| Formula | Space group | Case | Functional | Result |
|---|---|---|---|---|
| TiSn2S5Se | Cm | - | HSE06+D3 | lattice parameter a 13.75 angstrom; b 3.590 angstrom; lattice parameter c 8.672 angstrom; crystal density 4.246 g/cm3; mean distance to the closest neighbouring atom 2.498 angstrom; β (conventional cell) 106.5 deg |
| WRu | Pm-3m, cubic | in the TiRu lattice | HSE06 | net spin moment 0.69 μB/atom |